Simulation summary

PBE predicts that N substituting for S (site 1 of 4) in HgMg4ZnS4Se2 [Cm] (1 in 8) has an energy of substitution of 3.6 eV.